Simulation summary

Q: What does PBEsol give for inverse Heusler Mn₂CoSi in F4̄3m, cubic (remark: doubtful)?
A: The density of states within about 0.4 eV of the Fermi level is 0.691 states/eV per atom and the largest spin moment on one atom is 2.658 μB.

Task: estimate the RPBE+D3 result for a sheet of Bi2Sb2Se3Te3 in Cm (3 layers) (remark: doubtful).
Answer: ionization energy 5.24 eV

Q: What does r²SCAN give for SnGe₃S₆Se₂ in P1, triclinic?
A: The mean electron mass is 0.48 m_e.

Task: estimate the PBEsol+D3 result for In3AlGa2N6 in Cm.
Answer: energy of formation -0.55 eV/atom